First-principles data

## zinc blende SiC, Ba(Si) defect, charge +2, 4 unpaired electrons, no free-carrier scattering, 1e20 defects/cm³
HSE06 (partly with r²SCAN force constants) + T-matrix and Boltzmann transport results
remark: the same calculation in r2SCAN missed its lab check on dopants that give free carriers; the defect's scattering is probably a little low; leaves out scattering by the defect's spin or reorientation
⟨τ_ph-def⁻¹⟩ at 2 THz: 5.9 ns⁻¹
⟨τ_ph-def⁻¹⟩ at 3 THz: 1100 ns⁻¹
⟨τ_ph-def⁻¹⟩ at 4 THz: 78 ns⁻¹
⟨τ_ph-def⁻¹⟩ at 6 THz: 50 ns⁻¹
⟨τ_ph-def⁻¹⟩ at 8 THz: 120 ns⁻¹
⟨τ_ph-def⁻¹⟩ at 12 THz: 110 ns⁻¹